DFT results

rock-salt SnAs (Fm3̄m, no. 225) by WC -> density of states N(E) averaged over approximately E_F ± 0.2 eV 0.328 states/eV per atom, average Fermi velocity 14.58 10⁵ m/s
Rh₂Sn (Pnma, no. 62), (1 1 0) face, slab thickness = 5.0 Å by PBEsol -> density of states N(E) averaged over approximately E_F ± 0.2 eV 1.317 states/eV per atom
AgInSn (P2/m, no. 10) by r2SCAN (remark: doubtful) -> density of states N(E) averaged over approximately E_F ± 0.2 eV 0.393 states/eV per atom
Zr3TaS8 (R-3m), sheet, 3 layers by r²SCAN+D3(BJ)-ATM -> density of states N(E) averaged over approximately E_F ± 0.2 eV 0.352 states/eV per atom
Ca₄PdAu₂Ag (R3̄m, no. 166), (112̄0) face, slab thickness = 7.6 Å by HSE06 (remark: doubtful) -> density of states N(E) averaged over approximately E_F ± 0.2 eV 0.381 states/eV per atom
Sr2Ir (Fm-3m), (110) surface, 7.6 Å film by r²SCAN+D3(BJ)-ATM -> density of states N(E) averaged over approximately E_F ± 0.2 eV 0.789 states/eV per atom
CaCu9Cd2, (100) film, about 8 Å thick, with Zn for the outermost Cd by SG4 (remark: doubtful) -> density of states N(E) averaged over approximately E_F ± 0.2 eV 0.331 states/eV per atom
TaSnSe2 (P-6m2) by r²SCAN-L -> density of states N(E) averaged over approximately E_F ± 0.2 eV 0.415 states/eV per atom, average Fermi velocity 4.597 10⁵ m/s
Pd₂Au₄In₃, (001) thin film, thickness ≈ 8 Å, indices referred to the ordered cell by WC -> density of states N(E) averaged over approximately E_F ± 0.2 eV 0.338 states/eV per atom
Ba2Cu3O5 (Immm) by r2SCAN -> density of states N(E) averaged over approximately E_F ± 0.2 eV 0.287 states/eV per atom
PtAg₅, (101̄0) thin film, ~13 Å slab cut parallel to {11-20} of the hexagonal parent structure, with Cu occupying the outermost Ag sites by r2SCAN -> density of states N(E) averaged over approximately E_F ± 0.2 eV 0.295 states/eV per atom
V₂MoMn (Fm3̄m, no. 225), (1 1 0) face, slab thickness = 10.4 Å by PBEsol -> density of states N(E) averaged over approximately E_F ± 0.2 eV 0.913 states/eV per atom
ordered InTe₀.₅Se₀.₅ (R3̄m, no. 166) by LDA -> density of states N(E) averaged over approximately E_F ± 0.2 eV 0.489 states/eV per atom, average Fermi velocity 7.978 10⁵ m/s
Cu₃AsSe₄ (Pmn2₁, no. 31), (1 1 0) face, slab thickness = 10.1 Å by r2SCAN -> density of states N(E) averaged over approximately E_F ± 0.2 eV 0.562 states/eV per atom
ScCoTiSi2 (C2/m), (010) surface, 7.7 Å film by PBEsol -> density of states N(E) averaged over approximately E_F ± 0.2 eV 1.002 states/eV per atom
Ti₃W₄ (R3̄m, no. 166) by r²SCAN+SOC -> density of states N(E) averaged over approximately E_F ± 0.2 eV 0.989 states/eV per atom
NbAu₂Ag, (110) thin film, thickness ≈ 8 Å, Li substituted for the outermost Ag by r2SCAN (remark: doubtful) -> density of states N(E) averaged over approximately E_F ± 0.2 eV 0.867 states/eV per atom
YCuBi2 (P4/nmm), (100) surface, 6.7 Å film by r²SCAN+D3(BJ) -> density of states N(E) averaged over approximately E_F ± 0.2 eV 0.488 states/eV per atom
MgZrAl (P-62m), (10-10) surface, 13.6 Å film by LDA -> density of states N(E) averaged over approximately E_F ± 0.2 eV 0.834 states/eV per atom
YPdZn (P6̄2m, no. 189), (101̄0) face, slab thickness = 6.2 Å by PBEsol (remark: doubtful) -> density of states N(E) averaged over approximately E_F ± 0.2 eV 0.639 states/eV per atom
LaCoGe₂ (Cmcm, no. 63) by LDA -> density of states N(E) averaged over approximately E_F ± 0.2 eV 0.598 states/eV per atom
ScHfAg4 (P4/mmm), (110) surface, 9.9 Å film by LDA -> density of states N(E) averaged over approximately E_F ± 0.2 eV 0.714 states/eV per atom
Ir₄CuAl₅ (P4/mmm, no. 123), (1 1 0) face, slab thickness = 4.2 Å by r2SCAN -> density of states N(E) averaged over approximately E_F ± 0.2 eV 0.525 states/eV per atom
Hf₂ZrVN₄ (R3m, no. 160) by vdW-DF-cx -> density of states N(E) averaged over approximately E_F ± 0.2 eV 0.468 states/eV per atom